Simulation summary

orthorhombic Zr4RuN2 (Cmcm, No. 63), substitutional S on the N site (S_N), substituted fraction x = 1/8 / GGA-PBEsol (remark: doubtful: it relaxed to a cell whose proportions differ from the given one's by over 8%) / N(E) within ~0.4 eV of EF: 0.516 states/eV per atom
hexagonal BaPd2Ge (P63/mmc, No. 194) / r²SCAN / N(E) within ~0.4 eV of EF: 0.540 states/eV per atom
rhombohedral LaYSbBi (R3m, No. 160) / r²SCAN+SOC / N(E) within ~0.4 eV of EF: 0.160 states/eV per atom
tetragonal LaCoIrGe2 (I-4m2, No. 119), neutral antisite La on the Ir sublattice (La_Ir), simulation box of 25 atoms / GGA-PBEsol / N(E) within ~0.4 eV of EF: 0.640 states/eV per atom
orthorhombic La2Pd4GaAl3 (C222, No. 21), substitutional Hf on the La site (Hf_La), substituted fraction x = 1/6 / GGA-PBEsol (remark: doubtful: the cells may differ in a second way, such as a distortion that only some of them made, so their differences needn't come from the stated change) / N(E) within ~0.4 eV of EF: 0.686 states/eV per atom
rhombohedral Mg3Ni2In2 (R-3m, No. 166), neutral antisite Ni on the Mg sublattice (Ni_Mg) (14-fold site), simulation box of 28 atoms / HSE12s / N(E) within ~0.4 eV of EF: 0.274 states/eV per atom
monoclinic Mo3Al8 (C2/m, No. 12), substitutional Au on the Mo site (Au_Mo) (11-fold site), x_Au = 11.1% / mBEEF / N(E) within ~0.4 eV of EF: 0.265 states/eV per atom
cubic HfFe5 (F-43m, No. 216) / rVV10 / N(E) within ~0.4 eV of EF: 0.921 states/eV per atom / spin polarization near the Fermi level: -25.18 % / largest on-site spin moment: 2.821 μB
CrSi2-type NbGe2 / r²SCAN+D3(BJ)-ATM / N(E) within ~0.4 eV of EF: 0.330 states/eV per atom
orthorhombic TiTaCo2Al4 (Pmm2, No. 25) / BEEF-vdW / N(E) within ~0.4 eV of EF: 0.562 states/eV per atom
tetragonal Ti4ZnGe7 (I-4m2, No. 119) / HISS / N(E) within ~0.4 eV of EF: 0.293 states/eV per atom
trigonal Hf5ZrC3N3 (P3m1, No. 156) / r²SCAN / N(E) within ~0.4 eV of EF: 0.209 states/eV per atom
monoclinic Pt7Ag5 (C2/m, No. 12) / AM05 / N(E) within ~0.4 eV of EF: 0.674 states/eV per atom
MgCu5 (F-43m), Zn substituting for Mg, 1 in 4 / AM05 / N(E) within ~0.4 eV of EF: 0.339 states/eV per atom
tetragonal Nb2Ir9Rh (P4/mmm, No. 123), neutral vacant Ir site (Va_Ir) (site 4 of 4), simulation box of 48 atoms / GGA-PBEsol / N(E) within ~0.4 eV of EF: 0.811 states/eV per atom
Sc3SiC (Pm-3m), neutral C-on-Si antisite, 35-atom cell / N12 / N(E) within ~0.4 eV of EF: 0.533 states/eV per atom